DFT results

| crystal | case | theory | remark | result |
|---|---|---|---|---|
| amorphous In-Ga-Zn oxide (In:Ga:Zn = 3:2:1) | O atom (bonded to 2 In and 2 Ga; 2.88 Å from the defect) at an O vacancy with one H 2.9 Å away (charge -1; as H on metal; the missing O was bonded to 1 In, 1 Ga and 2 Zn; the metals nearest to the vacant site are Ga at 1.7 Å, In at 1.9 Å, Zn at 2.2 Å, Zn at 2.3 Å and In at 3.6 Å) | HSE06 on r2SCAN geometries | such values missed their lab check; a learned potential made the glass; it may ionize in a larger cell; metals trap two of the electrons, and in HSE06 such forms are almost never as stable as charge +1 | C_Q (e²qQ/h) of ¹⁷O -3.44 MHz |
| indium zinc oxide (amorphous, 5 In per 1 Zn) | O atom (bonded to 4 In at 2.16 to 2.29 Å), defect-free, melt-quenched sample 6 | r2SCAN with semicore states | such values missed their lab check; a learned potential made the glass; the sign means little, as η is near 1 | C_Q (e²qQ/h) of ¹⁷O 3.16 MHz |
| amorphous In-Ga-Zn oxide (In:Ga:Zn = 2:1:3) | O atom (bonded to 1 In, 1 Ga and 1 Zn; 3.98 Å from the defect) at an O vacancy holding one H (charge -1; as H on metal; the missing O was bonded to 1 In and 2 Zn; nearest metals Zn at 1.2 Å, In at 1.8 Å, Zn at 2.0 Å, Zn at 3.2 Å and Zn at 3.3 Å) | HSE06 on r2SCAN geometries | such values missed their lab check; a learned potential made the glass; it may ionize in a larger cell; metals trap two of the electrons, and in HSE06 such forms are almost never as stable as charge +1 | C_Q (e²qQ/h) of ¹⁷O 5.29 MHz |
| indium gallium oxide (amorphous, 1 In per 5 Ga) | O atom (bonded to 3 Ga; 3.02 Å from the defect) at an O vacancy holding one H (charge -1; as H on metal; the missing O was bonded to 3 Ga; nearest metals Ga at 1.9 Å, Ga at 2.1 Å, Ga at 2.2 Å, Ga at 3.2 Å and Ga at 3.3 Å) | r²SCAN | such values missed their lab check; a learned potential made the glass; metals trap two of the electrons, and in HSE06 such forms are almost never as stable as charge +1 | C_Q (e²qQ/h) of ¹⁷O 4.90 MHz; electric field gradient asymmetry parameter 0.26 |
| indium gallium oxide (amorphous, 1 In per 2 Ga) | O atom (bonded to 1 In and 2 Ga at 1.85 to 2.09 Å), defect-free, melt-quenched sample 7 | LAK on r2SCAN geometries | such values missed their lab check; a learned potential made the glass | C_Q (e²qQ/h) of ¹⁷O 5.63 MHz |
| amorphous In₂O₃ | O atom (bonded to 4 In; 3.20 Å from the defect) at interstitial H (charge -1; as a hydroxyl; nearest metals In at 2.6 Å, In at 2.7 Å, In at 2.8 Å, In at 2.8 Å and In at 2.9 Å) | HSE06 on r2SCAN geometries | such values missed their lab check; a learned potential made the glass; metals trap two of the electrons, and in HSE06 such forms are almost never as stable as charge +1; includes a lasting rearrangement of the glass | C_Q (e²qQ/h) of ¹⁷O 1.03 MHz |
| amorphous Ga₂O₃ | O atom (bonded to 3 Ga; 2.73 Å from the defect) at interstitial H (charge -1; as a hydroxyl; nearest metals Ga at 2.5 Å, Ga at 2.6 Å, Ga at 3.1 Å, Ga at 3.1 Å and Ga at 3.2 Å) | r²SCAN | such values missed their lab check; a learned potential made the glass; metals trap two of the electrons; includes a lasting rearrangement of the glass; the sign means little, as η is near 1 | C_Q (e²qQ/h) of ¹⁷O 4.80 MHz; electric field gradient asymmetry parameter 0.90 |
| amorphous Ga-Zn oxide (Ga:Zn = 2:1) | O atom (bonded to 2 Ga and 1 Zn; 3.88 Å from the defect) at interstitial H (charge +1; as a hydroxyl; nearest metals Ga at 2.3 Å, Zn at 2.5 Å, Zn at 2.5 Å, Ga at 2.9 Å and Ga at 3.1 Å) | r²SCAN | such values missed their lab check; a learned potential made the glass | C_Q (e²qQ/h) of ¹⁷O 5.09 MHz; electric field gradient asymmetry parameter 0.72 |
| amorphous multicomponent oxide with In, Ga and Zn cations in a mole ratio of 4:1:1 | O atom (bonded to 4 In; 3.17 Å from the defect) at an O vacancy with one H 4.0 Å away (charge -1; as H on metal; the missing O was bonded to 4 In; the metals nearest to the vacant site are In at 1.7 Å, In at 1.9 Å, In at 2.0 Å, Zn at 3.7 Å and Ga at 3.8 Å) | HSE06 on r2SCAN geometries | such values missed their lab check; a learned potential made the glass; metals trap two of the electrons, and in HSE06 such forms are almost never as stable as charge +1 | C_Q (e²qQ/h) of ¹⁷O -2.34 MHz |
| amorphous multicomponent oxide with In, Ga and Zn cations in a mole ratio of 1:4:1 | O atom (bonded to 1 In, 2 Ga and 1 Zn; to 1 In, 1 Ga and 1 Zn without the defect; 2.48 Å from the defect) at an O vacancy holding one H (charge -1; as H on metal; the missing O was bonded to 1 In, 1 Ga and 1 Zn; nearest metals Ga at 1.5 Å, In at 1.8 Å, Zn at 2.3 Å, In at 3.4 Å and Ga at 3.6 Å) | HSE06 on r2SCAN geometries | such values missed their lab check; a learned potential made the glass; metals trap two of the electrons, and in HSE06 such forms are almost never as stable as charge +1 | C_Q (e²qQ/h) of ¹⁷O -3.51 MHz |
| reduced-density amorphous InGaZnO₄ (ρ = 5.53 g cm⁻³) | O atom (bonded to 1 In and 2 Ga; to 1 In, 2 Ga and 1 Zn without the defect; 3.14 Å from the defect) at an O vacancy (charge 0; the missing O was bonded to 2 In and 2 Ga; nearest metals Ga at 1.8 Å, In at 1.9 Å, Ga at 2.4 Å, In at 2.6 Å and Ga at 3.4 Å) | r²SCAN | such values missed their lab check; a learned potential made the glass | C_Q (e²qQ/h) of ¹⁷O 4.74 MHz; electric field gradient asymmetry parameter 0.36 |
| amorphous multicomponent oxide with In, Ga and Zn cations in a mole ratio of 2:3:1 | O atom (bonded to 2 In and 1 Ga; to 1 In, 1 Ga and 1 Zn without the defect; 3.46 Å from the defect) at interstitial H (charge +1; as a hydroxyl; nearest metals Zn at 2.5 Å, Ga at 2.6 Å, In at 2.6 Å, In at 2.7 Å and In at 2.7 Å) | r²SCAN | such values missed their lab check; a learned potential made the glass | C_Q (e²qQ/h) of ¹⁷O 3.17 MHz; electric field gradient asymmetry parameter 0.76 |